DFT-r2SCAN predicts that Hf2Co2Sn (space group #65) has a mean Bader charge (Hf) of 1.44 e, a mean Bader charge (Co) of -1.13 e and a mean Bader charge (Sn) of -0.63 e.

DFT-r2SCAN predicts that Sc2Pt4GaGe (space group #38) has a calculated band gap with spin-orbit coupling of 0.00 eV.

DFT-r2SCAN predicts that La4IrGe3 (space group #25) has a formation energy of -0.87 eV/atom.

DFT-r2SCAN gives La3GdO4Br4 (space group P4mm) an energy above hull of 13 meV/atom, a cohesive energy of 5.96 eV/atom and a density of 6.03 g/cm³.